Computed values

## ZrAuGa₂ (P4/mmm, No. 123)
OFR2 results
density of states within about 0.2 eV of the Fermi level: 0.357 states/eV per atom
mean Fermi velocity: 6.443 10⁵ m/s

## Mn2AlGe (I4mm), +1% uniaxial strain along [110]
SevenNet-l3i5 (machine-learned potential) results
lowest optical phonon at the zone centre (negative if imaginary): 75.10 cm⁻¹

## Ag₂CdTiS₂Te₂ (Fmm2, No. 42)
vdW-DF3-opt2 results
volume: 27.2 Å³ per atom

## V₃B₄ (Immm, No. 71), uniaxial strain ε = +1% along [100]
PBEsol results
remark: without LO-TO splitting
highest zone-center phonon frequency: 916 cm⁻¹